Formula; Symmetry; System; Method; Theoretical band-gap energy [eV]
Nb5W2(100) surface; I4/mmm; film thickness 6.4 Å; DFT-HSE06; 0.00
Rh8Ni; I4/mmm; -; HSE03; 0.00